Computed values

* Mo1 W1 (R-3m): PET-OMat-S (machine-learned potential) energy relative to the ordered Cmmm structure -1.703 meV atom⁻¹
* Al1 Ga1 In1 P3 (Cm), at p = 4 GPa: r2SCAN meta-GGA directionally averaged hole effective mass (harmonic mean) 0.302 m0
* N1 Ta1 (P6$_3$/mmc), cell parameters taken from MoN: SCAN DOS within ~0.2 eV of E$_F$ 0.190 states/eV per atom
* C2 Nb1 Ta1 (P4/mmm), [110] axis strained uniaxially by +0.75%: WC lowest optical phonon frequency at Γ (imaginary shown as negative) 175.5 1/cm
* tetragonal Ta$_5$Si$_3$, +1% (110) biaxial strain, out-of-plane dimension fixed: GGA-PBEsol calculated band gap 0.0 eV; vs measured: unstrained Ta5Si3 (I4/mcm): band gap 0 eV (metallic, no gap)
* H2SeO3 (P1): GLLB-SC (remark: doubtful) directionally averaged hole effective mass (harmonic mean) 3.231 m0
* cassiterite (SnO$_2$): HSEsol calculated minimum direct band gap 2.909 eV; vs measured: band gap 3.5 eV (approximate)
* As1 Ga1 In1 P1 (Cm), ε$_{biax}$ = -0.75% in the (001) plane: PET-MAD-S 1.6 (machine-learned potential) V/N 24 Å3/atom
* S4 Sn1 V1 (P3m1), ε$_{biax}$ = -2.25% in the (0001) plane: PBE+D3(BJ) out-of-plane strain normal to (0001) 1.379 %
* CsAlO2 (Fd-3m), -1% biaxial strain in the (001) plane: GGA-PBE calculated minimum direct band gap 4.264 eV
* S5 Ta1 V1 (Pm): GGA-PBE V/N 22 Å3/atom
* Mo1 Si4 Zr3 (Pm): GGA-PBE V/N 17 Å3/atom
* La1 Y1 (P-6m2), at p = 4 GPa: PET-MAD-S 1.6 (machine-learned potential) V/N 31 Å3/atom
* As2 Ga1 In1 (P4/mmm): r2SCAN meta-GGA calculated band gap 0.0 eV; vs measured: Ga0.5In0.5As (alloy): band gap 0.8 eV (polycrystal, 100 K, direct, n = 5e16 to 2.5e18 cm-3, photoconductivity)
* Cu2 O1 (R-3m): GW (G0W0@PBE) calculated minimum direct band gap 2.160 eV; vs measured: Cu2 O1 (Pn-3m): band gap 2.16 eV
* Al1 As1 Bi3 Ga2 In1 (Cm), [010] axis strained uniaxially by -1%: GGA-PBEsol V/N 31 Å3/atom
* K1 La1 O6 Zr2 (Amm2): SevenNet-l3i5 (machine-learned potential) (remark: without LO-TO splitting) top zone-centre optical mode 723 1/cm
* Mo1 O6 Te1 (P4mm): r2SCAN meta-GGA V/N 14 Å3/atom
* CsCl-type RhAl: GGA-PBE V/N 14 Å3/atom
* Bi1 Ca1 F1 S2 (P4/nmm): PET-MAD-S 1.6+D3(BJ) (machine-learned potential) ΔE$_f$ -2.1 eV/atom
* Ge1 Si2 (C2/m), ε$_{biax}$ = +3% in the (001) plane: Tersoff (force field) V/N 22 Å3/atom
* In4ScSbAs5N (P3m1): PET-OMat-S (machine-learned potential) V/N 28 Å3/atom
* C1 Pb1 Si1 Sn1 (P3m1): rev-vdW-DF2 DOS within ~0.2 eV of E$_F$ 0.311 states/eV per atom, mean magnitude of the group velocity on the Fermi surface 7.785 10⁵ m/s
* SrCa6Si (P4/mmm): GGA-PBE (remark: doubtful: it includes the strain energy of another functional's geometry) ΔE$_f$ 0.0 eV/atom